When MoS2 (P63/mmc) is measured, the electron affinity is 4 eV. Calculations on a two-dimensional structure of 3R-MoS2 (2-layer stack) with PBE+D3(BJ) (remark: doubtful) yield an EA of 4.1 eV. Calculations on a neutral O vacancy defect (next to 5 Mg and 1 Zn) in monoclinic Mg2ZnO3 (P21/m) (24-atom host supercell, chemical potentials taken from the elemental phases) with PBEsol+D3(BJ) (remark: doubtful: it includes the strain energy of another functional's geometry) yield a formation energy of 6.6 eV. Calculations on the (100) face of monoclinic Mo2CoS4 (C2/m) (thickness t = 5.5 Å) with GGA-PBEsol yield a surface energy γ of 2.7 J m-2. With RPBE+D3, we obtain for the (001) face of β-BeO (thickness t = 6.7 Å) an ionization energy of 6.5 eV.